Computed values

Crystal; Symmetry; System; Theory; Unrelaxed formation energy [eV]; Change of net moment [μB]
Ag3CuIn4Te8; P-4; neutral Te vacancy, site 4h at 0.24 0.25 0.13, Te-rich; r2SCAN+rVV10; 3.17; 0.0
Mn2RuSi; F-43m; neutral Mn vacancy, site 4a at 0 0 0, Mn-rich; r2SCAN; 1.04; 3.3